compound	symmetry	theory	remark	result	observed
Li1 Mo1 O6 Os1	R3	r2SCAN meta-GGA	-	density ρ 6.47 g/cm^3; E_hull (compound itself excluded from the hull) 61 meV atom⁻¹; cohesive energy 5.32 eV/atom; DOS at EF 0.19 per eV per atom	-
Co1 F6 Tl1	P-1	HSE06 hybrid DFT	-	enthalpy of formation -2.0 eV/atom	-
CrAsTe	Pmn21	DFT (PBE)	-	enthalpy of formation -0.1 eV/atom	-
Np1 O8 Th3	R-3m	r2SCAN meta-GGA	the magnetic order is undecided	net magnetic moment μ 0.2 Bohr magnetons per atom	-
Br1 I1 Li2	Pmc21	HSE06 hybrid DFT	-	calculated E_gap 5.4 eV	-
As2 Mn4 O11	P-1	r2SCAN+U+rVV10	-	net magnetic moment μ 0.0 Bohr magnetons per atom	-
Al5 Cr3 Mn4 O16	P2	r2SCAN+U	-	min(E_non-FM) − EFM -25 meV per magnetic atom	-
CsTaS3	Pna21	r2SCAN meta-GGA	-	volume per atom 30 Å³ per atom	-
Li2Fe(SO4)2	C2	r2SCAN meta-GGA	-	volume per atom 11 Å³ per atom	-
Fe3Rh2	R-3m	r2SCAN meta-GGA	-	net magnetic moment μ 2.3 Bohr magnetons per atom	Fe0.6Rh0.4 (alloy): saturation moment per atom 2.26 μB (0 K)
H2 Mg1 Mn1 O4	C2/m	DFT (PBE)	-	net magnetic moment μ 0.0 Bohr magnetons per atom	-
Ca1 F6 Hf1	Fm-3m	r2SCAN meta-GGA	-	high-frequency dielectric constant ε∞ (r2SCAN) 1.88	-
Ag1 La3 Se7 Si1	P63	HSE06 hybrid DFT	-	net magnetic moment μ 0.0 Bohr magnetons per atom	-
Ga1 Li1 O6 Si2	Pma2	r2SCAN meta-GGA	-	net magnetic moment μ 0.0 Bohr magnetons per atom	-
Cu1 Na1 O6 V2	C2/c	the RPA on the volume (on PBEsol's orbitals)	-	volume in the random-phase approximation 13.32 Å³ per atom	-
doubly ordered perovskite NaYNiWO6	-	r2SCAN+U	-	enthalpy of formation -2.5 eV/atom	-
Be1 Pt2	I4/mmm	r2SCAN meta-GGA	-	enthalpy of formation -0.6 eV/atom	-
Cl5 Cu1 Li4	P4/nmm	r2SCAN meta-GGA	-	volume per atom 18 Å³ per atom	-
Al1 Cr1 H2 O4	P-3m1	r2SCAN+rVV10	-	volume per atom 8 Å³ per atom	-
Cu1 P3 Ti5	Amm2	r2SCAN meta-GGA	-	net magnetic moment μ 0.0 Bohr magnetons per atom	-
Fe1 Ga1 O8 Sb2	Pmmm	r2SCAN+U	-	maximum atomic magnetic moment μ_max 4.02 μ_B; magnetization 0.00 T; min(E_non-FM) − EFM -25 meV per magnetic atom	-
ZnGe2P2	P1	HSE06 hybrid DFT	-	calculated minimum direct energy gap 1.67 eV	-
Ca1 Mg4 P4 Zn1	P3m1	r2SCAN+rVV10	-	volume per atom 20 Å³ per atom	-
Ca1 Cu1 Sb1	P63/mmc	HSE06 hybrid DFT	-	calculated minimum direct energy gap 1.30 eV; density ρ 5.28 g/cm^3; E_hull (compound itself excluded from the hull) -122 meV atom⁻¹	-
Nowotny–Juza LiMgAs	-	DFT (PBEsol)	-	density ρ 3.03 g/cm^3	-
O2 Si1	I-42d	r2SCAN meta-GGA	-	modulus of rigidity (G) 80.3 GPa; tensile modulus 213 GPa	O2 Si1 (amorphous): shear modulus 30 GPa, Young's modulus 73 GPa (bulk)
F6 P1 Rb1	P63mc	an optimally tuned hybrid (PBE-based, with a spin-orbit correction)	-	calculated energy difference ΔEg between the smallest direct and fundamental band gaps using the optimally tuned (OT) hybrid 0.00 eV	-
Br6 K3 Lu1	R3	r2SCAN+rVV10	-	net magnetic moment μ 0.0 Bohr magnetons per atom	-
Ta3NbTe2	Pmma	r2SCAN+rVV10	-	volume per atom 22 Å³ per atom	-
Sb3 Si1 Ti3 Zr2	P63/mcm	r2SCAN+rVV10	-	volume per atom 19 Å³ per atom	-
H1 La1 Nb1 Si1	P4/nmm	r2SCAN meta-GGA	-	density ρ 5.92 g/cm^3; E_hull (compound itself excluded from the hull) 30 meV atom⁻¹; cohesive energy 5.06 eV/atom; DOS at EF 0.26 per eV per atom	-
Fe1 Na3 O4	I-42m	r2SCAN+U	-	density ρ 2.68 g/cm^3	-